Formula; Space group; System; Functional; Remark; Result
Cu(111)-supported Co6 cluster; -; lowest-lying isomer found, unreacted with the support; RPBE; the same calculation in r2SCAN+rVV10 missed its lab check; "binding energy per atom relative to isolated adatoms (positive = bound) 0.78 eV; E_(N−1) + E1 − EN (adsorbed clusters and isolated adatom) 1.00 eV; energy per atom above the bulk-metal reference 1.17 eV; Eb/n relative to isolated gas-phase atoms (positive = bound) 3.18 eV; ΔE of fission into supported clusters of size 4 and 2 1.54 eV; ΔE of fission into supported clusters of size 3 and 3 1.61 eV"
wurtzite gallium nitride; P6_3mc; phosphorus dopant on a nitrogen site, charge state q = 0; PBEsol; -; "P–Ga interatomic distance (3 closest Ga neighbours) 2.18 angstrom; radial force constant kr between P and each of its 3 nearest Ga neighbours 12.7 eV/Å²; P–Ga distance (4th nearest Ga atom) 2.20 angstrom; P–Ga stretching force constant for the 4th nearest Ga atom 11.5 eV/Å²"
a-Si3N4 with an areal density of 4.3 per nm² for NH2 and 4.3 per nm² for NH; -; "RuO4 adsorbed on a full inhibitor layer of 2,2,6,6-tetramethyl-3,5-heptanedione (enol) (bound by Hthd + NH2* → C11H19O2* + NH3; 1.7 per nm²), 1.16 nm² periodic slab model"; transition-state theory on optB88-vdW//r2SCAN+rVV10; "not checked against measurements; its electronic state is in doubt; one patch of a glass that a learned potential made; the slab has a lower form; with estimated vibrations"; "Arrhenius activation energy of molecular desorption at 250 °C 0.55 eV; log10 of the molecular desorption rate constant in s⁻¹ at 150 °C 8.8; log10 of the molecular desorption rate constant in s⁻¹ at 250 °C 10.1; log10 of the molecular desorption rate constant in s⁻¹ at 350 °C 10.9"
low-cristobalite SiO2(101) (single-silanol coverage: 4.9 nm⁻²); -; "band of the Si-O stretch of OH bonded to Si (mixed with the bend of OH bonded to Si; one mode per cell) at the reacting site after the step O-HfCl3* + H2O → O-HfCl2(OH)* + HCl (earlier: HfCl4 binds at O-H and loses Cl as HCl), slab model with a cell area of 1.6 nm²"; r2SCAN+rVV10; the product may have lower forms; "d_avg of the bonds involved in the stretching mode 1.614 angstrom; bond-parallel Cartesian force constant k∥ between the two bonded atoms 28.0 eV/Å²; portion of the band attributable to the stated motion 43 %"
Si dangling bond (backed by two O and one Si) with added H near the interface of SiO2 on Si(110); -; d_int = 1.4 Å (in a-SiO2, from interface #1); HISS; "one site in one model; shallow levels aren't counted; a lower structure may be missing"; thermodynamically stable charge state across the entire band gap of Si 0.00 e
Zn(NH2)⁻ formation by electron attachment to gas-phase ZnH(NH2) with loss of a neutral hydrogen atom; -; -; B2GP-PLYP-D3(BJ)//ωB97X-D3(BJ); not checked against measurements; thermochemical reaction threshold ΔE(0 K) 2.22 eV
180° wall with an (100) wall plane in the polar o-phase (Pca2_1) of Hf0.75Zr0.25O2; -; with the tetragonal pattern kept and the polar layers in register, cations ordered with one Zr in each 12-atom cell; r2SCAN+rVV10; -; "mean bond distance around Zr atoms in the domain interior 2.159 angstrom; mean bond distance around Hf atoms in the domain interior 2.144 angstrom; mean Zr bond length at the domain wall 2.152 angstrom; mean Hf bond length at the domain wall 2.140 angstrom; mean bond length of Zr at the moving wall's transition state 2.164 angstrom; mean bond length of Hf at the moving wall's transition state 2.148 angstrom"
molybdenum; Im-3m; free-standing (100) nanofilm (thickness 3.94 nm), 25 monolayers; PBEsol on rescaled r2SCAN geometries; this method missed its lab check on elements' work functions; work function 3.96 eV
amorphous In-Ga-Zn-O (In:Ga:Zn = 4:1:1); -; "In atom (bonded to 5 O; 3.92 Å from the defect) at an O vacancy holding two H (charge 0; as two H on metals; the missing O was bonded to 3 In and 1 Ga; nearest metals In at 2.2 Å, In at 2.2 Å, In at 2.2 Å, Ga at 2.3 Å and In at 3.1 Å)"; HSE06 on r2SCAN geometries; "such values missed their lab check, which had only other elements; a learned potential made the glass"; nuclear quadrupole interaction constant C_Q(¹¹⁵In) -82 MHz
La4C5Cl2; C2/m; r2SCAN structure, axes b < c < a; LAK + Boltzmann transport with a constant mean free path; not checked against measurements; "three-axis average of the transverse orbital MR at a field-mean free path product of 100 T nm 5.9 %; three-axis average of the transverse orbital MR at a field-mean free path product of 1000 T nm 100 %; orbital magnetoresistance with field parallel to current (average of three axes, B times mean free path = 100 T nm) 3.0 %; orbital magnetoresistance with field parallel to current (average of three axes, B times mean free path = 1000 T nm) 39 %"
tantalum boride (Ta3B2); P4/mbm; (001) single crystal, in-plane transport perpendicular to [100], fully diffuse surface scattering (p = 0); r2SCAN + a Boltzmann size-effect model; "not checked against measurements; its bulk resistivity comes from a calculation that missed its lab check"; "resistivity at 295 K for a film thickness of 5 nm 38.7 μΩ cm; resistivity at 295 K for a film thickness of 10 nm 25.3 μΩ cm; resistivity at 295 K for a film thickness of 20 nm 18.0 μΩ cm"
reaction MoH2Cp2* → MoHCp2* + H* on Si-terminated tetragonal MoSi2(112) precovered with 15.7 Si per nm²; -; periodic surface cell of 1.65 square nanometres; RPBE//rev-vdW-DF2; "the surface itself rearranges; the layer rearranges into a lower form than its reference; an adsorbed state may be short-lived; the barrier may be far too high, as the path may not begin at the reactant's lowest pose; the search may have missed a lower arrangement of the layer; the layer is metastable"; Ea from the adsorbed reactant 1.38 eV
W(OH)F4* dissociation to WOF4* + H* at the (110) surface of tungsten; -; -; r2SCAN+rVV10//rev-vdW-DF2; the same calculation in rev-vdW-DF2 missed its lab check; Ea from the adsorbed reactant 0.72 eV
amorphous InGaZnO4 of low density (5.53 g/cm³); -; "O atom (bonded to 1 In, 1 Ga and 2 Zn; 3.32 Å from the defect) at interstitial H (charge +1; as a hydroxyl; nearest metals Ga at 2.4 Å, Ga at 2.5 Å, In at 2.7 Å, Ga at 2.8 Å and In at 3.5 Å)"; r2SCAN; "not checked against measurements; a learned potential made the glass; without the cell's charged background, about 0.2 eV higher per unit of positive charge; with the core hole its sign may differ"; "O 1s binding energy shift in the initial-state approximation, relative to the O mean in the pristine film 0.33 eV; initial-state oxygen 1s core-electron binding energy minus that of the same atom without the defect 0.05 eV"
gallium phosphide; F-43m; As solute atom at an P lattice site, coherent TB on (111),, rotational twin, q = 0, referenced to the corresponding bulk site; PBEsol on rescaled r2SCAN geometries (VASP); not checked against measurements; "site energy ΔE in a hexagonal (h) stacking environment, 1.2 Å from the centre of the planar defect towards the cation-terminated face -0.008 eV; segregation energy E_seg (negative if favorable) in locally cubic stacking, 2.0 Å from the fault center on the anion-face side -0.001 eV"
reaction Ru(tmm)(CO)3(g) → Ru(s) + 4 C(s) + 3/2 CO2(g) + 3/2 CH4(g); -; tmm: trimethylenemethane; r2SCAN+rVV10//rev-vdW-DF2; this method missed its lab check, putting depositions too far uphill; "ΔE_rxn (electronic) -3.42 eV; Gibbs reaction energy at 200 °C, all gases at 1 bar each -4.40 eV; Gibbs reaction energy at 300 °C, all gases at 1 bar each -4.59 eV; Gibbs reaction energy at 400 °C, all gases at 1 bar each -4.78 eV"